Calculated properties

interstitial nitrogen just below the Ni/Si-terminated (111) surface of NiSi, axes b < a < c, the most weakly bound atom of an adsorbed layer of 5.2 N atoms/nm² (4 per cell), with the others left on the surface, most stable site up to 2.15 Å deep
functional: r²SCAN+rVV10 on rescaled rev-vdW-DF2 geometries
remark: the same calculation in rev-vdW-DF2 missed its lab check on pure metals; the layer reconstructs the surface, and other reconstructions may be lower
energy relative to adsorbed N: 1.87 eV